Simulation summary

Q: What does transition-state theory on RPBE//r2SCAN+rVV10 give for the etch step *Al + *OH + HF(g) → *Al-F + H2O(g) (HF turning OH into H2O) on hydroxylated α-Al2O3(0001), with 5.1 terminal OH and 5.1 bridging OH per nm² (1.37 nm² slab cell) (remark: not checked against measurements; the products lie above the transition state)?
A: The log10 of the rate constant of crossing the barrier in s⁻¹ (from the adsorbed state, 25 °C) is 8.9, the log10 of the rate constant of crossing the barrier in s⁻¹ (from the adsorbed state, 250 °C) is 10.4 and the log10 of the rate constant of crossing the barrier in s⁻¹ (from the adsorbed state, 600 °C) is 11.2.

Q: What does transition-state theory on ωB97M-V//r2SCAN+rVV10 give for the reaction C3H8(g) → CH(CH3)2* + H* (dissociative adsorption; CH(CH3)2 goes to the Si atom and H to the C atom) at an atom of a step's edge and a top atom bonded to it (bare Si and bare C) on bilayer-stepped 4H-SiC(000$\bar{1}$), otherwise H-saturated (in-plane supercell area 2.62 nm²) (remark: r2SCAN+rVV10 missed its lab check on barriers)?
A: The log10 of the rate constant of crossing the barrier in s⁻¹ (from the adsorbed state, 1100 °C) is 7.1 and the log10 of the rate constant of crossing the barrier in s⁻¹ (from the adsorbed state, 1350 °C) is 8.1.

Q: What does transition-state theory on HSE06-D3(BJ)//r2SCAN+rVV10 give for the reaction O-H* + O-Hf(NEtMe)3* → (O)2Hf(NEtMe)2* + HNEtMe (later ligand exchange; following O-H* + Hf(NEtMe)4 → O-Hf(NEtMe)3* + HNEtMe; the grafted Hf is bonded to two O of the surface) on monoclinic HfO$_2$($\bar{1}$11) ALD starting surface with 2.3 terminal hydroxyls and 2.3 bridging hydroxyls (OH) per nm² (in-plane supercell area 1.31 nm²) (remark: r2SCAN+rVV10 missed its lab check on barriers; a higher saddle may lie on the way; the products lie above the transition state)?
A: The log10 of the rate constant of crossing the barrier in s⁻¹ (100 °C) is -1.6, the log10 of the rate constant of crossing the barrier in s⁻¹ (200 °C) is 1.6, the log10 of the rate constant of crossing the barrier in s⁻¹ (300 °C) is 3.7 and the log10 of the rate constant of crossing the barrier in s⁻¹ (400 °C) is 5.1.

Q: What does transition-state theory on ωB97M-V//r2SCAN+rVV10 give for the ligand transfer F* + Si(CH3)4 → CH3* + SiF(CH3)3, which hands CH3 to a top Mg atom (originally bonded to 5 F) on (110) surface of MgF$_2$ (1.58 nm² slab cell) (remark: r2SCAN+rVV10 missed its lab check on barriers)?
A: The log10 of the rate constant of crossing the barrier in s⁻¹ (from the adsorbed state, 150 °C) is -16.6, the log10 of the rate constant of crossing the barrier in s⁻¹ (from the adsorbed state, 250 °C) is -10.9 and the log10 of the rate constant of crossing the barrier in s⁻¹ (from the adsorbed state, 350 °C) is -7.0.

Task: estimate the transition-state theory on HSE06-D3(BJ)//r2SCAN+rVV10 with a ωB97M-V cluster correction result for the etch step (*Si)2(*SiH)Ge(OH) + H2O(g) + H2O(g) → (*Si)(*SiH)Ge(OH)2 + *SiH + H2O(g) (H2O breaking the Ge-Si back bond, with a second H2O as the proton's relay) on Si0.5Ge0.5(100)-(2×1), with one H on each dimer atom (at the Ge that starts bonded to O at 1.81, Si at 2.40, Si at 2.41 and Si at 2.46 Å, whose 2.41 Å bond breaks, 1.22 nm² cell) (remark: r2SCAN+rVV10 missed its lab check on barriers; one random arrangement of the alloy).
Answer: log10 of the rate constant of crossing the barrier in s⁻¹ (from the adsorbed state, 25 °C) -24.9, log10 of the rate constant of crossing the barrier in s⁻¹ (from the adsorbed state, 250 °C) -9.3 and log10 of the rate constant of crossing the barrier in s⁻¹ (from the adsorbed state, 600 °C) -1.0

Task: estimate the transition-state theory on HSE06-D3(BJ)//r2SCAN+rVV10 result for the reaction O-GaMe2* → O-Ga(CH2)* + CH4 (hydrogen transfer between ligands; following O-H* + GaMe3 → O-GaMe2* + CH4; the grafted Ga is bonded to one O and one OH of the surface) on hydroxylated α-cristobalite SiO$_2$(101) with 4.9 single silanols per nm² (in-plane supercell area 1.63 nm²) (remark: not checked against measurements; a lower path may exist).
Answer: log10 of the rate constant of crossing the barrier in s⁻¹ (100 °C) -35.4, log10 of the rate constant of crossing the barrier in s⁻¹ (200 °C) -25.1, log10 of the rate constant of crossing the barrier in s⁻¹ (300 °C) -18.4 and log10 of the rate constant of crossing the barrier in s⁻¹ (400 °C) -13.6

Task: estimate the transition-state theory on RPBE//r2SCAN+rVV10 result for the reaction Zn (adatom) + In (top layer) → Zn (top layer) + In (adatom) (an adatom's exchange into the top layer) on InAs(110) clean surface (in-plane supercell area 1.57 nm²) (remark: not checked against measurements).
Answer: log10 of the rate constant of crossing the barrier in s⁻¹ (400 °C) 5.7, log10 of the rate constant of crossing the barrier in s⁻¹ (550 °C) 7.0 and log10 of the rate constant of crossing the barrier in s⁻¹ (700 °C) 7.8

Task: estimate the transition-state theory on ωB97M-V//r2SCAN+rVV10 with a CCSD(T) cluster correction result for the etch step (*Si)GeH(OH)2 → *SiH + Ge(OH)2(g) (Ge(OH)2 leaving) on Si(111) capped by a monolayer of H, one on each topmost Si (1.15 nm² slab cell) (remark: r2SCAN+rVV10 missed its lab check on barriers).
Answer: log10 of the rate constant of crossing the barrier in s⁻¹ (25 °C) -18.3, log10 of the rate constant of crossing the barrier in s⁻¹ (250 °C) -4.9 and log10 of the rate constant of crossing the barrier in s⁻¹ (600 °C) 2.2

Q: What does transition-state theory on HSE06-D3(BJ)//r2SCAN+rVV10 give for the ligand transfer F* + AlCl3 → Cl* + AlFCl2, which hands Cl to a top Zr atom (originally bonded to 6 F) on β-ZrF$_4$ (100) surface (1.54 nm² slab cell) (remark: r2SCAN+rVV10 missed its lab check on barriers; a higher saddle may lie on the way; a lower path may exist; the products lie above the transition state)?
A: The log10 of the rate constant of crossing the barrier in s⁻¹ (from the adsorbed state, 150 °C) is 11.8, the log10 of the rate constant of crossing the barrier in s⁻¹ (from the adsorbed state, 250 °C) is 12.0 and the log10 of the rate constant of crossing the barrier in s⁻¹ (from the adsorbed state, 350 °C) is 12.1.

Q: What does transition-state theory on r2SCAN+rVV10 give for the reaction Mg (adatom) + Ga (top layer) → Mg (top layer) + Ga (adatom) (an adatom's exchange into the top layer) on GaP(110) clean surface (in-plane supercell area 1.25 nm²) (remark: not checked against measurements)?
A: The log10 of the rate constant of crossing the barrier in s⁻¹ (400 °C) is 4.0, the log10 of the rate constant of crossing the barrier in s⁻¹ (550 °C) is 5.7 and the log10 of the rate constant of crossing the barrier in s⁻¹ (700 °C) is 6.9.

Q: What does transition-state theory on rev-vdW-DF2//r2SCAN+rVV10 give for the reaction O-H* + MoO2Cl2 → O-MoO2Cl* + HCl (first ligand exchange) on hydroxylated bixbyite Y$_2$O$_3$(111) with 3.1 bridging OH/nm² (in-plane supercell area 1.94 nm²) (remark: r2SCAN+rVV10 missed its lab check on barriers; a higher saddle may lie on the way; a lower path may exist)?
A: The log10 of the rate constant of crossing the barrier in s⁻¹ (from the adsorbed state, 100 °C) is -9.2, the log10 of the rate constant of crossing the barrier in s⁻¹ (from the adsorbed state, 200 °C) is -4.4, the log10 of the rate constant of crossing the barrier in s⁻¹ (from the adsorbed state, 300 °C) is -1.3 and the log10 of the rate constant of crossing the barrier in s⁻¹ (from the adsorbed state, 400 °C) is 0.8.

Task: estimate the transition-state theory on HSE06-D3(BJ)//r2SCAN+rVV10 result for the reaction SiH2Cl* → SiHCl* + H* (decomposition of an adsorbed fragment; the group's H moves to a surface Ge atom that is bonded to its site, and its Si atom bonds to a surface Ge atom that is bonded to its site) at neighbouring atoms of two dimers in one row (Ge-SiH2Cl and Ge-Cl) on otherwise clean germanium (001)-(2×1) surface (in-plane supercell area 2.56 nm²) (remark: r2SCAN+rVV10 missed its lab check on barriers; a state with two lone dangling bonds may have a lower, spin-polarized form).
Answer: log10 of the rate constant of crossing the barrier in s⁻¹ (from the start of the path, 300 °C) 6.3, log10 of the rate constant of crossing the barrier in s⁻¹ (from the start of the path, 400 °C) 7.2 and log10 of the rate constant of crossing the barrier in s⁻¹ (from the start of the path, 500 °C) 7.9